DFT results

compound & symmetry & case & expt. & method & remark & result \\
\hline
Ni2CuAl & I4/mmm & +0.5% (001) biaxial strain & - & hybrid DFT (HSE06) & - & min. optical phonon freq. at Γ (imag. as negative) 194.4 cm-1 \\
LaRh2Zn3 & P6/mmm & +2% uniaxial strain along [1-100] & - & PET-MAD-S 1.6 (machine-learned potential) & - & min. optical phonon freq. at Γ (imag. as negative) 83.28 cm-1 \\
Pt5Au & P4/mmm & +2.4% (001) biaxial strain & - & DFT (r2SCAN) & - & min. optical phonon freq. at Γ (imag. as negative) 48.67 cm-1 \\
ScZrRuFe & F-43m & -2.25% (001) biaxial strain & - & DFT (r2SCAN) & - & min. optical phonon freq. at Γ (imag. as negative) 190.8 cm-1 \\
MgBr2 & R-3m & - & - & rVV10 & - & min. optical phonon freq. at Γ (imag. as negative) 89.46 cm-1 \\
L12 TaRh3 & Pm-3m & -2.4% uniaxial strain along [110] & - & hybrid DFT (HSE06) & - & min. optical phonon freq. at Γ (imag. as negative) 124.7 cm-1 \\
scheelite ZrGeO4 & - & +0.8% (100) biaxial strain & - & DFT (PBEsol) & - & min. optical phonon freq. at Γ (imag. as negative) 158.2 cm-1 \\
Au5Pd & P4/mmm & - & - & DFT (PBEsol) & - & min. optical phonon freq. at Γ (imag. as negative) 42.97 cm-1 \\
ordered HfSi0.75Ge0.25 & Pm & same cell size and shape as Pt4Si3Ge & - & SevenNet-0 (machine-learned potential) & - & min. optical phonon freq. at Γ (imag. as negative) 51.64 cm-1 \\
TaPt2 & Immm & at 6 GPa & - & EAM (force field) & doubtful: it relaxed to a cell whose proportions differ from the given one's by over 8% & min. optical phonon freq. at Γ (imag. as negative) 66.05 cm-1 \\
27R-SiC & - & +1.6% (0001) biaxial strain, out-of-plane dimension fixed & unstrained SiC (3C, F-43m): electronic permittivity 6.52 (300 K); unstrained SiC (moissanite, P63mc): size of the birefringence 0.043 (synthetic); unstrained SiC (α, 6H, P63mc): refractive index 2.67 & DFT (PBEsol) & - & min. optical phonon freq. at Γ (imag. as negative) 98.35 cm-1; average high-frequency dielectric constant 7.276; orientationally averaged refractive index in the long-wavelength limit 2.697; birefringence (ne − no) 0.030 \\
YFe2GeSi & I4mm & - & - & MACE-MPA-0 (machine-learned potential) & - & min. optical phonon freq. at Γ (imag. as negative) 110.1 cm-1 \\
Fr2RhF5 & P4/mmm & -3% (001) biaxial strain, out-of-plane dimension fixed & - & DFT (PBEsol) & - & min. optical phonon freq. at Γ (imag. as negative) -83.73 cm-1 \\
Sr2As2O2Te3 & C2/m & - & - & SevenNet-l3i5 (machine-learned potential) & - & min. optical phonon freq. at Γ (imag. as negative) 43.34 cm-1 \\
BaCaHf2O6 & Imm2 & - & - & DFT (PBEsol) & - & min. optical phonon freq. at Γ (imag. as negative) -65.13 cm-1; average high-frequency dielectric constant 4.632; orientationally averaged refractive index in the long-wavelength limit 2.152 \\
YSc2In2N5 & Imm2 & - & - & DFT (PBEsol) & - & min. optical phonon freq. at Γ (imag. as negative) 100.7 cm-1 \\